α-cristobalite SiO2(101) with 4.9 single silanols per nm², reaction O-MoCl4* + H2O → O-MoCl3(OH)* + HCl (co-reactant's ligand exchange; following O-H* + MoCl5 → O-MoCl4* + HCl; the grafted Mo is bonded to one O of the surface), 1.63 nm² cell by r2SCAN+rVV10 -> lower bound on the size of the imaginary frequency along the reaction coordinate at the TS 63 cm⁻¹
(001)-oriented Si with an otherwise H-saturated 2×1 surface reconstruction, reaction GeH3C4H9(g) → GeH2C4H9* + H* (dissociative adsorption) at the two atoms of one dimer (bare Si and bare Si), 2.36 nm² cell by r2SCAN+rVV10 (remark: so low a frequency is only rough) -> lower limit for the imaginary reaction-coordinate frequency of the activated complex 72 cm⁻¹